First-principles data

When interstitial Pd in HfZrO4 in Cmmm is calculated with r²SCAN with HSE06 band edges (remark: a lower state may be missing; less sure for a partly filled d or f shell; the host's gap may be too narrow), the transition level above valence band (+3/+2) is 1.75 eV, the transition level below conduction band (+3/+2) is 3.55 eV, the transition level above valence band (0/-2) is 4.50 eV and the transition level below conduction band (0/-2) is 0.80 eV.